DFT (PBE) predicts that alpha-lithium aluminium oxide ((0001) in-plane biaxial strain of -1%) (remark: without LO-TO splitting) has a highest optical phonon frequency at Γ of 716 cm⁻¹.